Computed values

At the r2SCAN+D3(BJ) level, monoclinic HfZrTaTeSe5 [Cm] shows an average bond length from Te to its 3 closest atoms of 2.843 Å and an average bond length from Se to its 3 closest atoms of 2.652 Å.
At the HSE06 level, monoclinic Ag2TeS3 [Cc] shows an average bond length from Te to its 3 closest atoms of 2.361 Å.